With HSE06 on r2SCAN geometries, we obtain for a Zn atom (bonded to 4 O; 3.87 Å from the defect) at an O vacancy (charge 0; the missing O was bonded to 1 In, 1 Ga and 2 Zn; nearest metals Zn at 1.6 Å, Zn at 1.6 Å, In at 2.0 Å, Ga at 2.3 Å and Zn at 3.3 Å) in a-In–Ga–Zn–O with cation ratio In:Ga:Zn = 2:1:3 (remark: such values missed their lab check; a learned potential made the glass) a quadrupole coupling C_Q of ⁶⁷Zn of -30.1 MHz.

Calculations on a Zn atom (bonded to 4 O; 2.75 Å from the defect) at an O vacancy (charge +2; the missing O was bonded to 1 Ga and 3 Zn; nearest metals Ga at 2.0 Å, Zn at 2.1 Å, Zn at 2.7 Å, Zn at 2.8 Å and Ga at 3.4 Å) in amorphous In-Ga-Zn oxide (In:Ga:Zn = 1:3:6) with r2SCAN (remark: such values missed their lab check; a learned potential made the glass) yield a quadrupole coupling C_Q of ⁶⁷Zn of 41.0 MHz and a field-gradient asymmetry η of 0.65.